Calculated properties

Calculations on La8N4Te3Se3 (Pm, no. 6) with DFT (PBEsol) yield a ⟨d⟩ from the Te site to its 5 NNs of 3.280 Å.